Simulation summary

| Compound | System | Method | Remark | Stable charge with the Fermi level at the VBM of GaN [e] | Stable charge with the Fermi level at the CBM of GaN [e] |
|---|---|---|---|---|---|
| interstitial O near the SiO2/GaN(1-100) interface | d = 0.5 Å from interface 1 into a-SiO2, bonding: 2 Si (q = 0), 2 Si (q = -2) | hybrid DFT (HSE06) | one site in one model; shallow levels aren't counted; the defect moves or rebonds away from this site | 0.00 | -2 |
| Si₂=N• dangling bond with added F near the polar-face Si3N4/GaN interface | 2.5 Å deep in a-Si3N4 on N-face GaN (000-1), interface 2 | HISS | one site in one model; shallow levels aren't counted; a lower structure may be missing; the passivant doesn't stay bonded at the defect; the defect moves or rebonds away from this site | 2 | 0.00 |